First-principles data

1. monoclinic Li2 O3 Te1 (Cc), +1% biaxial strain in (100), no Poisson relaxation: DFT-LDA conduction-band effective mass 0.88 m_e
2. zincblende AlAs, uniaxial strain ∥ [111]: +1.5%, transverse dimensions constant: GFN1-xTB (tight binding) lowest ω_opt(Γ) (< 0 if imaginary) 325.3 cm⁻¹
3. monoclinic Al3 Ga1 O8 Zn2 (Cm), +2.4% biaxial strain in (100), no Poisson relaxation: GGA-PBEsol strain energy per atom 15.45 meV per atom, average in-plane stress (tensile positive) 10.10 GPa
4. rhombohedral Br3 Cl3 Cs1 K1 Pt1 (R3m): GGA-PBE lowest ω_opt(Γ) (< 0 if imaginary) 11.77 cm⁻¹, mean electronic dielectric constant ε∞ 3.292
5. Zn4S3Se (P3m1), -1% biaxial strain in the (0001) plane: GGA-PBE calculated direct band gap 1.421 eV
6. Bi2 S3, nanosheet, -2% in-plane biaxial strain: SCAN E_vac − E_VBM 6.05 eV
7. Nb2CSi (Pmmn), on the lattice of Hf2CSi: GGA-PBE density of states within about 0.2 eV of the Fermi energy 0.559 states/eV per atom
8. orthorhombic ordered Sn0.25Si0.75C (Pmm2): PET-MAD-S 1.6 (machine-learned potential) (remark: without LO-TO splitting) highest-frequency Γ mode without LO–TO splitting 853 cm⁻¹
9. orthorhombic Cu1 In1 Li1 S3 (Imm2): LAK density of states within about 0.2 eV of the Fermi energy 0.375 states/eV per atom
10. B2NP (Amm2), at 1 GPa: rVV10 conduction-band effective mass 0.45 m_e
11. orthorhombic Ge1 Li8 O8 Ti1 (Amm2): GGA-PBE conduction-band effective mass 0.97 m_e
12. rhombohedral ordered AlP0.5Sb0.5 (R3m): HSE06@PBE calculated direct band gap 0.969 eV